1. free-standing (111) slab of polar orthorhombic (Pca21) ZrO2 with 2 cation layers, [001] polar axis, fluorine replacing oxygen 2 for 1, 4 O replaced per 46 Å² on each face, face polarity from the unrelaxed cut: r2SCAN+rVV10 (remark: not checked against measurements; the film left that phase as it relaxed, and what it became depends on the search; the phase may yet survive in DFT) vacuum level at the polarization's positive face minus that at its negative face -0.12 eV
2. gas-phase dissociation P(SMe)3 → P(SMe)2 + SMe: ωB97M-V//ωB97X-D3(BJ) (remark: not checked against measurements) bond dissociation energy at 0 K 2.62 eV
3. amorphous Al2O3 with a surface OH density of 7.2 nm⁻², C atom (bonded to 2 H, N and C) of intact adsorbed (3-aminopropyl)triethoxysilane, coverage 0.45 × 10¹⁴ cm⁻²: r2SCAN+rVV10 (remark: one small patch, and a learned potential made the glass; the surface is metastable, as it has a lower form) bond length C-H 1.09 Å, bond length C-N 1.48 Å, bond length C-C 1.52 Å, height above the adsorbate-free surface's top heavy atom 1.0 Å
4. Pca2₁ Hf0.5Zr0.5O2 with 12.5% Y on cation sites and 6.25% F on anion sites, cell and ions relaxed to zero stress, single Hf14Zr14Y4O60F4 SQS cell: r2SCAN+rVV10 volume per cation site 34.34 Å³, mean polar displacement of the anions from their fluorite sites 0.276 Å
5. MoF5 adsorbed on Mo(110) precovered with 7.1 CH3 per nm², 1.12 nm² cell: rev-vdW-DF2 (remark: the layer rearranges into a higher form than its reference, and a lower one may exist) shortest bond from adsorbate Mo to surface Mo 2.64 Å, shortest bond from adsorbate F to surface Mo 2.15 Å, longest Mo-F bond length within the adsorbate 2.04 Å
6. interstitial In in amorphous CaMgSi2O6, charge state +3, E_F at midgap, averaged over the lowest-energy site of each cell: r²SCAN (remark: not checked against measurements; a learned potential made the glass) solution energy (against bulk In) 1.50 eV, solution energy (against a free In atom) -0.90 eV
7. α-quartz SiO2 (No. 154), vacancy–Mg complex (Vac_{O}–Mg_{Si}), total magnetization (μB): 0 for q = 0, 1 for q = -1, metastable minimum for q = 0: DD-r2SCAN (remark: it has rearranged away from the named sites; such values missed their lab check) relaxation energy (charge 0, from the geometry of charge -1) 2.60 eV, relaxation energy (charge -1, from the geometry of charge 0) 3.13 eV
8. aqueous cleavage of the Si-O bond of SiF-O at a corner of the cage Si4O6, whose other corners bear H (a cluster model of SiO2) by F⁻, microsolvated by 3 extra waters, 1 mol/L etchant, associative route: r2SCAN-D4/SMD//B3LYP-D4 (remark: this method missed its lab check; the change with temperature is unreliable) log10 of the Eyring rate per bond in s⁻¹ (80 °C, 1 mol/L of etchant) 6.5
9. HfF4(-111) facet, reaction Hf* + 4 F* + 4 CH4(g) → Hf vacancy + Hf(CH3)4(g) + 4 HF(g) at a top Hf atom (originally bonded to 6 F), 1.78 nm² supercell: RPBE//r2SCAN+rVV10 (remark: r2SCAN+rVV10 missed its lab check on which materials etch) overall reaction energy per atom removed 10.72 eV
10. S vacancy near the interface of a-HfO2 on ML MoS2, 1.5 Å from interface 1 on the monolayer MoS2 side, 3-fold Mo-coordinated site: HISS (remark: one site in one model; a nearby site is lower; a lower state of another sort isn't counted; a broken-symmetry spin state; the same calculation in HSE06 missed its lab check) effective correlation energy U (charge 0) 0.97 eV, effective correlation energy U (charge -1) 0.73 eV
11. adsorbate-free Cu (111) facet, C atom (bonded to H, O and 2 C; C-O 1.44 Å, C-C 1.51 Å; one of 3 alike) of intact adsorbed Ti(OiPr)4, coverage 0.67 × 10¹⁴ cm⁻²: r2SCAN ΔSCF on r2SCAN+rVV10 geometries (remark: its lab check passed, but had no case like this) core-level C 1s binding energy (from the Fermi level, calibrated to one measured line) 286.45 eV
12. amorphous indium-gallium oxide (1:5 In:Ga), O atom (neighbours Ga at 1.98 Å (which has 6 O), In at 2.11 Å (5 O), In at 2.12 Å (5 O)), melt-quench model no. 7, without defects, 1 eV smearing, energy calibration from the experimental ZnO peak position: r2SCAN with half a core hole (remark: such values missed their lab check; a learned potential made the glass) onset of the O K-edge absorption (where the cross-section reaches 0.25 Mb) 531.38 eV, centroid of the O K-edge absorption (over 528 to 548 eV) 538.66 eV, peak energy of the O K-edge absorption (1st of 5 peaks) 532.5 eV, peak energy of the O K-edge absorption (2nd of 5 peaks) 536.3 eV, peak energy of the O K-edge absorption (3rd of 5 peaks) 538.0 eV, peak energy of the O K-edge absorption (4th of 5 peaks) 540.7 eV
13. Ru(0001) fully covered with fcc-site H, O atom (in a molecule with no bond to the surface; bonded to C and Hf; O-C 1.39 Å, O-Hf 1.93 Å; one of 3 alike) of intact adsorbed Hf(OMe)4, coverage 0.99 × 10¹⁴ cm⁻²: RPBE ΔSCF on r2SCAN+rVV10 geometries (remark: its lab check passed, but had no case like this; the hole is probably overscreened in this small cell) core-level O 1s binding energy (from the Fermi level, calibrated to one measured line) 531.03 eV
14. BN (No. 216), B-on-N antisite (B_{N}), charge +1, spin 1/2, about Cs symmetry, nucleus: N with 4 B at 1.52 to 1.58 Å, 2.64 Å from the atom with the most spin, mean of 2 alike: r2SCAN on HSE06 geometries (remark: the ground state is unsure; in a test radical the isotropic part was over 25% off the all-electron value) isotropic ¹⁴N hyperfine coupling a 5.43 MHz, axial ¹⁴N hyperfine coupling b (A∥ = a + 2b) 2.66 MHz
15. amorphous 2:1:3 indium-gallium-zinc oxide, 11 O atoms (those within 4 Å of the defect) at an O vacancy (charge +2; the missing O was bonded to 3 In and 1 Zn; nearest metals Zn at 2.1 Å, In at 2.2 Å, In at 2.4 Å, In at 2.6 Å and In at 3.5 Å): r²SCAN (remark: not checked against measurements; a learned potential made the glass; includes a lasting rearrangement of the glass; without the cell's charged background, about 0.2 eV higher per unit of positive charge) mean initial-state O 1s binding-energy shift (relative to the same atoms without the defect) 0.17 eV
16. otherwise clean GaAs(111)A-2×2, reaction C2H5* + H* → C2H6(g) (recombinative desorption) at two bonded surface atoms (Ga-C2H5 and As-H), 1.66 nm² cell: rev-vdW-DF2//r2SCAN+rVV10 (remark: r2SCAN+rVV10 missed its lab check on barriers; a higher saddle may lie on the way) activation barrier 1.29 eV, reverse barrier (from the adsorbed products) 2.07 eV